Simulation summary

| compound | space group | method | result |
|---|---|---|---|
| Zr4PtGa3 | Pmm2 | r2SCAN | atomic volume 19.3 Å3/atom |
| hexagonal Co2 Hf3 In3 | P$\bar{6}$2m | r2SCAN | Hf–Co nearest-neighbor distance 2.71 Å; Co–In nearest-neighbor distance 2.85 Å |
| tetragonal Ag1 F6 Zn2 | P4$_{2}$/mnm | r2SCAN | atomic volume 12.5 Å3/atom |
| Cr3C2 | Cmcm | r2SCAN | maximum spin moment within an atomic sphere 1.16 Bohr magnetons |
| tetragonal Mg1 P4 Si2 Zn1 | I$\bar{4}$ | r2SCAN+SOC | E$_{g}$ (r2SCAN+SOC) 1.59 eV |
| tetragonal Cu1 Ga4 Rh3 Y2 | P$\bar{4}$m2 | r2SCAN | N(E$_{F}$) 0.60 per eV per atom |
| LaYAg4 | Cmmm | r2SCAN | n(Ag 4d) per atom summed over filled states 9.7; centroid of the occupied Ag 4d PDOS (E$_{F}$ = 0) -5.14 eV |
| cubic Au1 Ni4 Pd1 | F$\bar{4}$3m | r2SCAN | imaginary part of the interband dielectric function at 0.5 eV 97; imaginary part of the interband dielectric function at 0.75 eV 46; imaginary part of the interband dielectric function at 1 eV 38; imaginary part of the interband dielectric function at 1.25 eV 34; imaginary part of the interband dielectric function at 1.5 eV 25; imaginary part of the interband dielectric function at 2 eV 21 |
| tetragonal Ca1 Si1 Sr1 | P4/nmm | r2SCAN | electric field gradient (EFG) V$_{zz}$ at strontium nuclei -1.81 ×10²¹ V/m²; Sr-site field-gradient asymmetry parameter 0.00; magnitude of e²qQ/h at the Sr site 13.3 MHz; highest zero-field quadrupole resonance frequency of the Sr nuclei 2.22 MHz; electric field gradient (EFG) V$_{zz}$ at calcium nuclei 0.61 ×10²¹ V/m²; Ca-site field-gradient asymmetry parameter 0.00 |
| C8H20Cl4MoO2 | P21/c | r2SCAN+rVV10 | magnitude of e²qQ/h at the O site 10.3 MHz; highest zero-field quadrupole resonance frequency of the O nuclei 2.91 MHz |
| tetragonal Nb1 Pt6 V1 | P4/mmm | r2SCAN | absolute local spin moment on Nb including SOC 0.15 Bohr magnetons; absolute local spin moment on V including SOC 1.99 Bohr magnetons; total spin magnetization with SOC 2.22 μB per formula unit |
| monoclinic Cd1 K2 Pu1 S4 | P2/m | r2SCAN+rVV10 | ΔE$_{hull}$ 22 meV/atom; crystal binding energy relative to isolated atoms 3.87 eV/atom; D$_{calc}$ 4.67 g/cm3; DFT+SOC formation energy -1.483 eV/atom |